DFT results

According to r²SCAN, a substitutional Mg dopant paired with a substitutional B dopant in diamond (C) (charge -1, C3v symmetry, atom: the defect's B, with 3 C and 1 Mg as neighbours) has a highest local vibrational mode (LVM) frequency with only this atom allowed to move of 1051 cm⁻¹, an Einstein wavenumber along the intermediate principal axis (all other atoms fixed) of 1030 cm⁻¹ and a lowest vibrational wavenumber from the single-atom partial Hessian (all other atoms frozen) of 895 cm⁻¹.
At the r²SCAN level, B on Si's site next to P on Si's site in 4H-SiC (P63mc) (4H polytype, charge 0, Cs symmetry, atom: the defect's B, with 4 C as neighbours) (remark: the defect has a further local mode, which wasn't calculated) shows a highest local vibrational mode (LVM) frequency with only this atom allowed to move of 648 cm⁻¹, an Einstein wavenumber along the intermediate principal axis (all other atoms fixed) of 626 cm⁻¹ and a lowest vibrational wavenumber from the single-atom partial Hessian (all other atoms frozen) of 558 cm⁻¹.
According to r²SCAN, a W substitutional on In paired with a N substitutional on O in bixbyite In2O3 (#206) (charge +2, C1 symmetry, atom: the defect's N, with 1 W, 3 In and 4 O as neighbours) has a highest local vibrational mode (LVM) frequency with only this atom allowed to move of 869 cm⁻¹, an Einstein wavenumber along the intermediate principal axis (all other atoms fixed) of 411 cm⁻¹ and a lowest vibrational wavenumber from the single-atom partial Hessian (all other atoms frozen) of 362 cm⁻¹.
According to r²SCAN, interstitial H paired with an Al substitutional on Zn in zinc-blende ZnSe (#216) (charge 0, C3v symmetry, atom: the defect's H, with 1 Al as neighbours) has a highest local vibrational mode (LVM) frequency with only this atom allowed to move of 1691 cm⁻¹, an Einstein wavenumber along the intermediate principal axis (all other atoms fixed) of 813 cm⁻¹ and a lowest vibrational wavenumber from the single-atom partial Hessian (all other atoms frozen) of 812 cm⁻¹.